## Rb4Al3In3 (space group Imm2)
TM results
remark: doubtful: it includes the strain energy of another functional's geometry
mixing energy relative to Rb$_{2}$In$_{3}$ and Rb$_{2}$Al$_{3}$ in the I4/mmm structure: 41.97 meV/atom

## ordered Rb$_{2}$Al$_{0.5}$In$_{2.5}$ (space group #107)
PBEsol results
remark: doubtful: the cell and its end members may not have kept one structure
mixing energy relative to Rb$_{2}$In$_{3}$ and Rb$_{2}$Al$_{3}$ in the I4/mmm structure: 25.87 meV/atom